| Compound | Functional | Remark | Result |
|---|---|---|---|
| single W adatom on Cu(111) with 0.25 ML Si substituted into the top layer | DFT (PBEsol) | not checked against measurements; functionals disagree on its spin; the added element's arrangement is assumed | E_d (hopping, easiest direction) 1.137 eV; energy barrier for the exchange mechanism with a surface atom 0.703 eV |
| single Co adatom on Mo(110) with 0.25 ML Ir substituted into the top layer | RPBE | not checked against measurements; the added element's arrangement is assumed | E_d (hopping, easiest direction) 0.585 eV |
| isolated Mo adatom on Pt(111) covered with 0.25 ML of N | DFT (PBEsol) | not checked against measurements; the adatom is metastable, as it's lower once it enters or rearranges the surface; it may sink or react before it hops; the added element's arrangement is assumed | E_d (hopping, easiest direction) 0.858 eV |
| individual Rh adatom on a one-atom-thick Co overlayer lattice-matched to its Rh(111) substrate | r2SCAN+rVV10 | not checked against measurements; it's partly embedded in the top layer; the added element's arrangement is assumed | E_d (hopping, easiest direction) 0.176 eV |
| a single Pt adatom on monolayer MoS2 under 3% of biaxial tension | DFT (PBEsol) | the same calculation in r2SCAN+rVV10 missed its lab check on barriers | E_d (hopping, easiest direction) 0.694 eV |
| Ir adatom on monolayer WS2, biaxial tensile strain ε = 3%, single-adatom limit | r2SCAN+rVV10 | this method missed its lab check on barriers | E_d (hopping, easiest direction) 1.180 eV |
| one adsorbed lead atom on a dimerized Si(100)-(2×1) surface whose dimer atoms each carry a single chlorine atom | HSE06//r2SCAN+rVV10 | the same calculation in r2SCAN+rVV10 missed its lab check on barriers; the adatom is metastable, as it's lower once it enters or rearranges the surface; may depend on the cell and k-mesh | E_d (hopping, easiest direction) 0.703 eV |
| O adatom on Al(110) | RPBE | the same calculation in r2SCAN+rVV10 missed its lab check on barriers | E_d (hopping, easiest direction) 0.778 eV |
| one gallium atom adsorbed on a graphene sheet | rev-vdW-DF2 | the same calculation in r2SCAN+rVV10 missed its lab check on barriers | E_d (hopping, easiest direction) 0.090 eV |
| P adatom on Au(100) | RPBE | the same calculation in r2SCAN+rVV10 missed its lab check on barriers | E_d (hopping, easiest direction) 0.877 eV |
| Ta adatom on W(211) | r2SCAN+rVV10 | this method missed its lab check on barriers; the program warned about an electronic state; the slab's magnetism may be an artefact | E_d (hopping, easiest direction) 0.716 eV; ΔE_hop, second easiest direction 3.241 eV; energy barrier for the exchange mechanism with a surface atom 2.080 eV |
| single Nb adatom on θ-TaN(0001) carrying a complete NH layer on the next N sites | RPBE | the same calculation in r2SCAN+rVV10 missed its lab check on barriers; the adatom is metastable, as it's lower once it enters or rearranges the surface; it has partly or wholly broken a bond of the surface; an idealized termination | E_d (hopping, easiest direction) 1.922 eV |
| Hf adatom on Os(0001) | RPBE | the same calculation in r2SCAN+rVV10 missed its lab check on barriers | E_d (hopping, easiest direction) 0.422 eV |
| S adatom on Ta(110) | r2SCAN+rVV10 | this method missed its lab check on barriers | E_d (hopping, easiest direction) 0.715 eV |
| a single Sb adatom on monolayer 1T-HfS2 | DFT (PBEsol) | the same calculation in r2SCAN+rVV10 missed its lab check on barriers; assumes that the spin changes freely along the path | E_d (hopping, easiest direction) 0.359 eV |
| Sn adatom on Ru(0001) | r2SCAN+rVV10 | this method missed its lab check on barriers; the program warned about an electronic state | E_d (hopping, easiest direction) 0.113 eV |